Simulation summary

| Crystal | System | Theory | Remark | Isotropic ¹⁷O hyperfine coupling [MHz] | Principal ¹⁷O hyperfine value (smallest in size) [MHz] | Principal ¹⁷O hyperfine value (middle in size) [MHz] | Principal ¹⁷O hyperfine value (largest in size) [MHz] |
|---|---|---|---|---|---|---|---|
| low-density a-InGaZnO₄ (ρ = 5.24 g/cm³) | O atom (neighbours Ga at 1.82 Å (which has 4 O), In at 2.10 Å (4 O), In at 2.12 Å (5 O); 3.36 Å from the defect) at an O vacancy with one H 3.8 Å away (charge 0; as H on metal; the missing O was bonded to 1 In and 2 Zn; the metals nearest to the vacant site are Zn at 1.8 Å, In at 1.9 Å, Zn at 2.1 Å, Zn at 2.5 Å and Zn at 3.2 Å) | HSE06 on r²SCAN geometries | not checked against measurements; a learned potential made the glass; this form is never the stable one in HSE06 | -58.7 | -47.4 | -47.5 | -81.1 |